Calculated properties

Within GGA-PBEsol, ordered YTlS₀.₅Se₁.₅ [P3m1] is found to have an average volume per atom of 27.1 Å³/atom. LaHfSbO₆ [P312] was studied in AM05, where its theoretical minimum vertical band gap equals 3.522 eV. Within SOGGA, Ag₂HgSnSe₂Te₂ [Fmm2] is found to have a density of states N(E) averaged over approximately E_F ± 0.4 eV of 0.160 states/eV per atom. Within PET-OMat-S (machine-learned potential), Ta₂Ti₂CN [Imm2] is found to have a compression modulus of 176 GPa. CrGa2Se4 [P-3m1] (on the lattice of CrGa2S4) was studied in PBEsol+DMFT, where its highest long-lived on-site d-electron moment in the paramagnetic (PM) phase equals 3.840 μ_B and its maximum equal-time d-shell moment equals 3.982 μ_B. Within r²SCAN, NaInO₂ [I-42d] is found to have a lowest zone-center optical phonon frequency (negative if imaginary) of 153.5 1/cm, an ε_∞ (isotropic average) of 3.444 and an orientationally averaged refractive index in the long-wavelength limit of 1.856. Within r²SCAN, Ga5N4As [R3m] is found to have a crystal density of 6.001 g/cm³, a nearest-neighbor distance averaged over all atoms of 1.990 Å, a length of lattice vector a of 3.320 Å, a c of 41.70 Å and a ⟨d⟩ from the As site to its 4 NNs of 2.332 Å. LiRhF₄ [Cmmm] was studied in HSE06+D3(BJ) (remark: doubtful), where its electron effective mass equals 7.24 mₑ. GaAl₅P₅As [Cm] (+1% biaxial strain parallel to (001)) was studied in r²SCAN, where its static ε_r equals 10.1. SnMoGe₂ [Pmc2₁] (constrained to the SnPbGe₂ lattice) was studied in GGA-PBEsol, where its total magnetic moment per atom equals 0.20 μ_B/atom. Within TASK, Sr₃AsP [P3m1] is found to have a theoretical bandgap of 1.53 eV. Within r²SCAN, CrRh₄ [I4/mmm] is found to have a formation energy of 0.01 eV/atom.